Compound  Symmetry  System  Functional  Median phonon MFP for thermal transport [nm]  Median v_g of heat-carrying phonons [km/s]  Median lifetime of the phonons responsible for heat conduction [ps]
MgNiO2  R-3m  at 600 K  r2SCAN+U  14  4.4  2.9
Pd3(AsO4)2  P-1, #2  evaluated at temperature T = 300 K  r²SCAN  73  2.6  22